Calculated properties

Within r2SCAN with spin–orbit coupling, Mn2Ni9Al (P4/mmm, No. 123) is found to have an orbital moment per Mn atom (M ∥ c) of 0.012 μ_B and a manganese orbital moment m_orb for S ∥ a of 0.012 μ_B. Within r2SCAN with HSE06 band edges, a zirconium atom occupying a scandium lattice site (Zr_Sc) in Sc2WO6 (P42/mnm, No. 136) (at the defect's most favorable μ limit) (remark: further charges may be stable) is found to have an E_f(q = 0, EF = E_VBM) of 0.54 eV. Within DFT (r2SCAN), 197Au Mössbauer spectroscopy of Ag2AuTe3 (Immm, No. 71) is found to have an Au quadrupole splitting of 0.46 mm/s, an electric field gradient Vzz at Au of 4.33 ×10²¹ V/m² and a quadrupole asymmetry parameter for gold of 0.25. In8GaSn2 (Immm, No. 71) was studied in DFT (r2SCAN), where its energy above the hull (EAH) equals 80 meV per atom. Fe3Ir2 (C2/m, No. 12) was studied in DFT (r2SCAN), where its electric field gradient Vzz at Ir equals -6.03 ×10²¹ V/m², its quadrupole asymmetry parameter for iridium equals 0.27, its Ir quadrupolar coupling constant CQ (absolute value) equals 119 MHz and its highest nuclear quadrupole resonance frequency of iridium equals 60.2 MHz. LaAu3F12 (R-3c, No. 167) was studied in DFT (r2SCAN), where its Au quadrupolar coupling constant CQ (absolute value) equals 256 MHz and its highest nuclear quadrupole resonance frequency of gold equals 128 MHz. Within HSE06 with spin–orbit coupling, Y3Rh9Sn3Si2 (P-62m, No. 189) is found to have a Seebeck coefficient Sa of the undoped material at 300 K of 4 μV K⁻¹, a Seebeck coefficient Sa of the undoped material at 600 K of 4 μV K⁻¹, a Seebeck coefficient Sa of the undoped material at 900 K of 4 μV K⁻¹, an intrinsic Scc(300 K) of -6 μV K⁻¹ and an intrinsic Scc(600 K) of -11 μV K⁻¹. Mg2ScNb3N6 (C2/m) was studied in DFT (r2SCAN), where its VLT (10 nm film) equals 64 %. Within r2SCAN+rVV10, Ba3MgGa (Cmcm, No. 63) is found to have an elastic stiffness constant C13 of 2.6 GPa and an elastic stiffness constant C33 of 38.3 GPa. Within DFT (r2SCAN), amorphous Ba0.9Hf0.1O1.1 on InAlAs2 (remark: a learned potential made the glass; this method failed its lab check) is found to have a dielectric film density of 5.414 g cm⁻³ and an insulator's high-frequency relative permittivity ε∞ of 3.586. TiNiAu (I4mm, No. 107) was studied in DFT (r2SCAN), where its electric field gradient Vzz at Au equals -18.9 ×10²¹ V/m², its quadrupole asymmetry parameter for gold equals 0.00, its Au quadrupolar coupling constant CQ (absolute value) equals 250 MHz and its highest nuclear quadrupole resonance frequency of gold equals 125 MHz. Within r2SCAN+rVV10, Ba6Au2Ga (Fmmm, No. 69) is found to have a N(EF) of 0.73 per eV per atom.